Task: estimate the PBE0-D3(BJ)/SMD//B3LYP-D4 result for H2SO4-promoted Si–N hydrolysis of the silicon nitride model cluster Si(NHSiH3)2(OH)-NHSiH3 in water (microsolvated by 3 additional H2O, c(preassociated etchant) = 1 mol/L, associative path) (remark: this method missed its lab check).
Answer: Gibbs energy of the reactant complex relative to the separated reactants (25 °C) 5.8 kJ/mol

Task: estimate the r²SCAN+rVV10 result for diamond(111), with one H on each top C atom, after adsorbing 4.6 H per nm² (surface area of 0.88 nm² per cell) (remark: a rebuilt layer, which a real surface needn't reach).
Answer: number of broken back bonds in the cell 3

Task: estimate the PBEsol on HSE06 geometries result for the point defect Hg(Sn) in rutile SnO2 (charge 0, spin 1, about D2h symmetry, nucleus: Sn with 6 O at 2.05 to 2.07 Å, 3.75 Å from the atom with the most spin, mean of 4 alike).
Answer: net spin on the atom (in its Voronoi cell) 0.001 electrons

Task: estimate the HSE06 ΔSCF on r²SCAN+rVV10 geometries result for an F atom (bonded to Ti, and to Al of the surface; one of 3 alike) of intact adsorbed TiF4 on bare α-Al2O3(0001) (coverage 0.73 per nm²) (remark: its lab check passed, but had no case like this; partly dissociated, with a bond stretched by over 18%).
Answer: core-level F 1s binding energy (from the vacuum level of the adsorbate-free surface, calibrated to one measured line) 691.17 eV

Q: What does HSE06 hybrid DFT give for vacancy-assisted diffusion of substitutional Cd on Zn sites in cubic ZnS (path: the lowest for long-range travel, charge -2) (remark: a rival form or path lies close; not checked against measurements)?
A: The lowest principal value of the saddle's elastic dipole less the ground state's orientation average (positive if it expands the crystal) is -5.0 eV, the middle principal value of the saddle's elastic dipole less the ground state's orientation average (positive if it expands the crystal) is -1.2 eV and the highest principal value of the saddle's elastic dipole less the ground state's orientation average (positive if it expands the crystal) is 2.3 eV.

Q: What does r2SCAN meta-GGA give for AlN [F-43m, #216] ((111)[11-2] shear loading, all other σij = 0)?
A: The strain normal to the plane (at 1.4% shear strain) is 0.0 %, the strain normal to the plane (at 3.5% shear strain) is 0.0 %, the strain normal to the plane (at 7% shear strain) is 0.0 %, the strain normal to the plane (at 10.5% shear strain) is -0.1 %, the strain normal to the plane (at 14% shear strain) is -0.3 % and the strain normal to the plane (at 17.5% shear strain) is -0.5 %.

Task: estimate the optB88-vdW//rev-vdW-DF2 result for CH3O-covered Al-terminated Ni2Al3(10-11) (in-plane cell area 1.21 nm²) (remark: not checked against measurements; the surface itself rearranges; may be far too high, as forms that rebuild the surface were set aside).
Answer: mean formation energy per adsorbate (11.6 per nm², against CH4(g), H2O(g) and H2(g)) -0.20 eV

Q: What does r2SCAN meta-GGA give for Sc migration by the vacancy mechanism in Ta2C [P-3m1] (on Ta's site, paired with a vacancy of Ta) (remark: not checked against measurements; activation energies built on it missed their lab check)?
A: The migration barrier (within the (001) plane) is 3.64 eV, the upper bound on the migration barrier (in all three dimensions) is 6.37 eV and the top of the highest hop in which the guest moves (above the lowest guest-vacancy pair) is 3.42 eV.

Task: estimate the DD-RSH-CAM result for Rh on Be's site in wurtzite BeO [P63mc].
Answer: distance from the Rh atom to its nearest neighbour, O (charge 0) 2.01 Å, displacement of the Rh atom from the lattice site (charge 0) 0.02 Å, distance from the Rh atom to its nearest neighbour, O (charge -1) 2.07 Å, displacement of the Rh atom from the lattice site (charge -1) 0.12 Å, distance from the Rh atom to its nearest neighbour, O (charge -2) 2.06 Å and displacement of the Rh atom from the lattice site (charge -2) 0.24 Å

Task: estimate the HSE06 hybrid DFT result for the point defect Sr(Ga) in alpha-GaN (charge +1, spin 1, about Cs symmetry, nucleus: N with 4 Ga at 1.92 to 1.96 Å, 2.84 Å from the atom with the most spin, mean of 2 alike).
Answer: principal ¹⁴N hyperfine value (smallest in size) 0.66 MHz, principal ¹⁴N hyperfine value (middle in size) 0.69 MHz, principal ¹⁴N hyperfine value (largest in size) 5.87 MHz and core-polarization part of the isotropic ¹⁴N hyperfine coupling -1.69 MHz

Q: What does ωB97M-V/C-PCM//B3LYP-D4 give for Si(OSiH3)2(OH)–CH3 + NH2O⁻(aq) (Si–C cleavage, low-k SiCOH cluster model) (3 additional explicit water molecules, 1 M etchant, associative mechanism) (remark: this method missed its lab check)?
A: The Gibbs energy of the reactant complex relative to the separated reactants (25 °C) is -22.5 kJ/mol, the Gibbs energy of the first transition state relative to the separated reactants (2 Si-O bonds form and H transfer, 25 °C) is 108.3 kJ/mol, the Gibbs energy of the intermediate relative to the separated reactants (adduct, 25 °C) is 59.9 kJ/mol, the Gibbs energy of the second transition state relative to the separated reactants (Si-C breaks and H transfer, 25 °C) is 125.1 kJ/mol and the Gibbs energy of the product complex relative to the separated reactants (25 °C) is -96.7 kJ/mol.

Q: What does RPBE//r²SCAN+rVV10 give for the reaction O-H* + Al(OiPr)3 → O-Al(OiPr)2* + iPrOH (first ligand exchange) on α-cristobalite SiO2(101) at a hydroxyl coverage of 4.9 nm⁻² (one OH per silanol Si) (in-plane supercell area of 1.63 nm²) (remark: not checked against measurements)?
A: The adsorption energy before reaction (negative if bound) is -0.61 eV, the reaction energy (from the separated reactants to the separated products) is -0.71 eV, the reaction energy (from the separated reactants to the separated products, at the best site found) is -0.87 eV, the reaction energy (from the separated reactants to the adsorbed products, before desorption) is -1.14 eV and the desorption energy of the gaseous product is 0.42 eV.

Task: estimate the TASK result for near-interfacial oxygen vacancy in the HfO2/GaAs(110) system (depth 5.4 Å into a-HfO2 above interface 1, the upper GaAs(110) face, bonded to 3 Hf) (remark: one site in one model; a metastable level in HSE06; not converged with the cell's size; a lower structure may be missing; the same calculation in HSE06 missed its lab check).
Answer: transition level above valence band of GaAs (+2/+1) 1.09 eV

Q: What does optB88-vdW//rev-vdW-DF2 give for the reaction Ni(dmap)2* → Ni(CH3N(CH3)CH2C(CH3)O)(dmap)* + H* on Al/Ni-terminated NiAl(110) precovered with 4.9 Al(CH3) per nm² (1.64 nm² cell, dmap: 1-dimethylamino-2-propoxide) (remark: the same calculation in rev-vdW-DF2 missed its lab check on clean surfaces' barriers; the barrier may be too high, as the path starts above the reactants' lowest state; the clean surface's cell may differ in width)?
A: The energy of the transition state less that on the clean surface, both relative to the gas is 0.71 eV.

Q: What does r2SCAN meta-GGA give for a Ga atom (bonded to 5 O; to 4 O without the defect; 3.48 Å from the defect) at an O vacancy (charge 0; the missing O was bonded to 4 Zn; nearest metals Zn at 1.6 Å, Zn at 1.6 Å, Zn at 1.7 Å, Zn at 2.1 Å and Ga at 3.5 Å) in In-Ga-Zn oxide (amorphous, 5:1:6 metal atomic ratio) (remark: such values missed their lab check; a learned potential made the glass; the sign means little, as η is near 1)?
A: The quadrupole coupling C_Q of ⁷¹Ga is -13.4 MHz and the field-gradient asymmetry η is 0.99.

Q: What does HSE06 hybrid DFT give for the point defect O(Sb) in Al8SbAs7 [F-43m, #216] (chemically ordered alloy, elemental reservoirs (Δμi = 0 for all species)) (remark: not checked against measurements)?
A: The formation energy with Fermi level in mid gap is -2.38 eV, the most stable charge with Fermi level in mid gap is 1 e, the formation energy with Fermi level at valence band top (charge +1) is -3.21 eV, the formation energy with Fermi level at valence band top (charge 0) is -2.08 eV and the formation energy with Fermi level at valence band top (charge -1) is -0.82 eV.

Q: What does HSE06 (relaxed in HSE06) give for nitrogen substituting for oxygen in amorphous gallium zinc oxide with Ga:Zn = 5:1 (remark: a learned potential made the glass; not checked against measurements, and a related check on crystals missed)?
A: The standard deviation over sites of the transition level (+1/-1) is 0.27 eV, the standard deviation over sites of the transition level (+1/0) is 0.47 eV, the standard deviation over sites of the transition level (0/-1) is 0.23 eV, the standard deviation over sites of the transition level above valence band (+1/-1) is 0.30 eV, the standard deviation over sites of the transition level above valence band (+1/0) is 0.47 eV and the standard deviation over sites of the transition level above valence band (0/-1) is 0.28 eV.

Task: estimate the r²SCAN+rVV10//rev-vdW-DF2 result for the reaction Mo(cyclo[CCHCHCHCH])(Cp)* → Mo(Cp)* + cyclo[CCHCHCHCH]* on Si-terminated hexagonal MoSi2(10-11) (remark: the same calculation in rev-vdW-DF2 missed its lab check; the saddle has no imaginary mode on a rigid slab).
Answer: activation barrier from the adsorbed reactant 0.34 eV

Q: What does r2SCAN meta-GGA give for monoclinic ZrO2, space group P21/c, with Ti substituted on 12.5% of the cation sublattice (in-plane lattice fixed to the polar phase's (001) plane at 0% biaxial strain, most stable orientation of this phase, one Zr28Ti4O64 special quasirandom structure) (remark: not checked against measurements)?
A: The energy relative to the polar Pca21 film is -38.0 meV per formula unit.

Task: estimate the binary-encounter-Bethe (BEB) theory on Hartree-Fock orbitals with an ωB97M-V threshold result for gaseous SiF3I (name: trifluoroiodosilane) (remark: this method missed its lab check).
Answer: peak total electron-impact ionization cross section 9.19 Å²

Q: What does rev-vdW-DF2 give for SiH2I adsorbed on Co/Si-terminated CoSi(100) precovered with 5.1 I per nm² (1.17 nm² cell) (remark: the search may have missed a lower arrangement of the layer)?
A: The shortest bond from adsorbate Si to surface Co is 2.25 Å, the shortest bond from adsorbate Si to surface Si is 2.75 Å, the shortest bond from adsorbate H to surface Co is 1.55 Å, the longest Si-H bond length within the adsorbate is 1.77 Å and the Si-I bond length within the adsorbate is 2.52 Å.

Task: estimate the HSE06 hybrid DFT result for the point defect Pt(i) in bixbyite Dy2O3 (remark: a lower state may be missing; spin-orbit coupling matters here, and is left out; less sure for a partly filled d or f shell; a charge may not be stable; the host's gap may be too narrow; this method missed its lab check).
Answer: transition level above valence band (+4/+3) 1.42 eV, transition level below conduction band (+4/+3) 4.04 eV, transition level above valence band (+3/+2) 1.44 eV and transition level below conduction band (+3/+2) 4.03 eV

Q: What does HSE06 on r²SCAN geometries give for Si3Ge (P-4m2) with Tl on 12.5% of the Ge sites (1.5×10²¹ cm⁻³) (ordered alloy, periodic array of neutral dopants, at the undoped r2SCAN lattice, no spin-orbit coupling) (remark: not checked against measurements; the band is ill-defined at some k-points; the mass is rough, as the band is strongly mixed)?
A: The band velocity relative to the undoped band's (corrected for the array's band folding, at the Fermi surface) is 0.99.

Task: estimate the r²SCAN+rVV10 result for the etch step (*Si)GeF3 + *Ge-F → *Si + *Ge + GeF4(g) (GeF4 leaving, with a neighbour's F; once the site has reacted with 2 F2) on Si0.5Ge0.5(100)-(2×1), with one F on each dimer atom (at the Ge that starts bonded to F at 1.70, F at 1.76, F at 1.76, F at 2.27 and Si at 2.37 Å, whose 2.37 Å bond breaks, 1.22 nm² cell) (remark: its k-points omit Γ, so the gap may be too wide; may include the relief of strain in an etched pit; one random arrangement of the alloy).
Answer: highest occupied level of the slab (after the step, with any gaseous product gone, relative to vacuum) -6.91 eV and lowest unoccupied level of the slab (after the step, with any gaseous product gone, relative to vacuum) -6.23 eV